Computed values

Task: estimate the DFT (r2SCAN) result for La$_2$Rh$_6$SnB (space group R$\bar{3}$m).
Answer: ε$_1$ at 633 nm -8.4 and imaginary part of the dielectric function at 633 nm 22